When an ordered monolayer of the carboxylic acid C19H38O2 (R-COOH → RCOO* + ½ H2, R = octadecyl) on adsorbate-free Ir(111) surface (areal density 4.49 nm⁻², 2-molecule supercell) is calculated with optB88-vdW on rev-vdW-DF2 geometries (remark: not checked against measurements; a thicker slab probably binds a little more strongly), the ΔE_rxn per molecule (vs uncoated surface + gas, negative if favourable) is -2.99 eV.
When an ordered monolayer of the thiol C11H22S (R-SH → RS* + H*, R = undec-10-enyl, H* on a surface anion) on pristine (1̄11) facet of monoclinic-phase HfO₂ (areal density 4.58 nm⁻², 2-molecule supercell) is calculated with rev-vdW-DF2 (remark: not checked against measurements; protons moved, so the layer isn't quite the equation's product), the ΔE_rxn per molecule (vs uncoated surface + gas, negative if favourable) is -1.92 eV and the grafting energy per unit area from the vapour onto the ungrafted surface (negative = favourable) is -8.8 eV/nm².
We ran r2SCAN+rVV10 on rev-vdW-DF2 geometries on an ordered monolayer of the silanetriol C11H26O3Si (O-H* + R-Si(OH)3 → O-Si(OH)2R* + H2O, R = undecyl) on β-Si₃N₄(0001) with surface densities of 6.0 nm⁻² for OH and 6.0 nm⁻² for NH (areal density 4 nm⁻², 2-molecule supercell) (remark: not checked against measurements; the silanes aren't cross-linked) and found that its ΔE_rxn per molecule (vs uncoated surface + gas, negative if favourable) is -1.18 eV.
When an ordered monolayer of the thiol C12H26S (R-SH → RS* + H*, R = dodecyl, H* on a surface anion) on pristine (001) facet of monoclinic-phase WO₃ (areal density 3.69 nm⁻², 2-molecule supercell) is calculated with optB88-vdW on rev-vdW-DF2 geometries (remark: not checked against measurements; protons moved, so the layer isn't quite the equation's product), the ΔE_rxn per molecule (vs uncoated surface + gas, negative if favourable) is -2.33 eV.
We ran BEEF-vdW on rev-vdW-DF2 geometries on an ordered monolayer of the alkene C13H24 (Si-H* + R-CH=CH2 → Si-CH2CH2R*, R = undec-10-enyl) on hydrogen-terminated silicon (100) 2×1 surface with one hydrogen atom on every dimer atom (areal density 3.38 nm⁻², 2-molecule supercell) (remark: not checked against measurements) and found that its ΔE_rxn per molecule (vs uncoated surface + gas, negative if favourable) is -1.73 eV.
We ran BEEF-vdW on rev-vdW-DF2 geometries on an ordered monolayer of the thiol C11H24OS (R-SH → RS* + ½ H2, R = 11-hydroxyundecyl) on bare Ru(0001) (4.54 molecules per nm², 2 per cell) (remark: not checked against measurements) and found that its ΔE_rxn per molecule (vs uncoated surface + gas, negative if favourable) is -2.48 eV and its work function Φ of the uncoated substrate is 5.23 eV.
We ran rev-vdW-DF2 on an ordered monolayer of the phosphonic acid C4H11O3P (R-PO(OH)2 → RPO3H* + ½ H2, R = butyl) on adsorbate-free Ag(111) surface (areal density 3.47 nm⁻², 1-molecule supercell) (remark: not checked against measurements) and found that its ΔE_rxn per molecule (vs uncoated surface + gas, negative if favourable) is -1.33 eV, its grafting energy per unit area from the vapour onto the ungrafted surface (negative = favourable) is -4.6 eV/nm² and its work function Φ of the uncoated substrate is 4.81 eV.
When an ordered monolayer of the phosphonic acid C6H7O3P (R-PO(OH)2 → RPO3* + H2, R = phenyl) on adsorbate-free W(110) surface (areal density 4.04 nm⁻², 2-molecule supercell) is calculated with rev-vdW-DF2 (remark: not checked against measurements), the ΔE_rxn per molecule (vs uncoated surface + gas, negative if favourable) is -3.76 eV, the grafting energy per unit area from the vapour onto the ungrafted surface (negative = favourable) is -15.2 eV/nm² and the work function Φ of the uncoated substrate is 5.07 eV.
When an ordered monolayer of the phosphonic acid C12H11O3P (R-PO(OH)2 → RPO3H* + H*, R = biphenyl-4-yl, H* on a surface anion) on TiO₂ (anatase, (101) surface, no adsorbates) (areal density 2.58 nm⁻², 1-molecule supercell) is calculated with rev-vdW-DF2 (remark: not checked against measurements), the ΔE_rxn per molecule (vs uncoated surface + gas, negative if favourable) is -2.66 eV and the grafting energy per unit area from the vapour onto the ungrafted surface (negative = favourable) is -6.9 eV/nm².
When an ordered monolayer of the sulfonic acid C4H10O3S (R-SO3H → RSO3* + ½ H2, R = butyl) on adsorbate-free Mo(110) surface (areal density 4.77 nm⁻², 1-molecule supercell) is calculated with r2SCAN+rVV10 on rev-vdW-DF2 geometries (remark: not checked against measurements), the ΔE_rxn per molecule (vs uncoated surface + gas, negative if favourable) is -3.02 eV and the work function Φ of the uncoated substrate is 4.76 eV.
We ran BEEF-vdW on rev-vdW-DF2 geometries on an ordered monolayer of the phosphonic acid C11H23O3P (R-PO(OH)2 → RPO3H* + H*, R = undec-10-enyl, H* on a surface anion) on bare (0001) surface of α-Al₂O₃ (areal density 5.11 nm⁻², 1-molecule supercell) (remark: not checked against measurements; protons moved, so the layer isn't quite the equation's product; includes a rearrangement of the surface) and found that its ΔE_rxn per molecule (vs uncoated surface + gas, negative if favourable) is -3.36 eV.
We ran rev-vdW-DF2 on an ordered monolayer of the thiol C12H10S (R-SH → RS* + ½ H2, R = biphenyl-4-yl) on pristine (100) face of TiN (areal density 3.74 nm⁻², 1-molecule supercell) (remark: not checked against measurements) and found that its ΔE_rxn per molecule (vs uncoated surface + gas, negative if favourable) is -1.88 eV, its grafting energy per unit area from the vapour onto the ungrafted surface (negative = favourable) is -7.0 eV/nm² and its work function Φ of the uncoated substrate is 3.20 eV.
When an ordered monolayer of the amine C18H39N (R-NH2 → RNH2*, R = octadecyl) on adsorbate-free Cu(111) surface (areal density 3.64 nm⁻², 1-molecule supercell) is calculated with BEEF-vdW on rev-vdW-DF2 geometries (remark: not checked against measurements), the ΔE_rxn per molecule (vs uncoated surface + gas, negative if favourable) is -1.23 eV and the work function Φ of the uncoated substrate is 4.99 eV.
We ran optB88-vdW on rev-vdW-DF2 geometries on an ordered monolayer of the thiol C4H10S (R-SH → RS* + ½ H2, R = butyl) on bare Pt(111) (3.75 molecules per nm², 1 per cell) (remark: not checked against measurements) and found that its ΔE_rxn per molecule (vs uncoated surface + gas, negative if favourable) is -1.88 eV.
We ran r2SCAN+rVV10 on rev-vdW-DF2 geometries on an ordered monolayer of the thiol C10H5F17S (R-SH → RS* + ½ H2, R = 1H,1H,2H,2H-perfluorodecyl) on adsorbate-free Au(111) surface (areal density 3.43 nm⁻², 1-molecule supercell) (remark: not checked against measurements; without the metal adatoms that real thiolates bind; without the herringbone reconstruction) and found that its ΔE_rxn per molecule (vs uncoated surface + gas, negative if favourable) is -1.48 eV.
When an ordered monolayer of the thiol C10H5F17S (R-SH → RS* + H*, R = 1H,1H,2H,2H-perfluorodecyl, H* on a surface anion) on pristine (111) face of Cu₂O (areal density 2.15 nm⁻², 2-molecule supercell) is calculated with optB88-vdW on rev-vdW-DF2 geometries (remark: not checked against measurements; a non-stoichiometric surface may be more stable; includes a rearrangement of the surface), the ΔE_rxn per molecule (vs uncoated surface + gas, negative if favourable) is -3.08 eV.